| compound | space group | functional | remark | energy of mixing from NaCl and NaI in the Fm-3m structure [meV/atom] |
|---|---|---|---|---|
| cubic Na4I3Cl | Pm-3m, cubic | GGA-PBEsol | doubtful: the cell and its end members may not have kept one structure | 41.37 |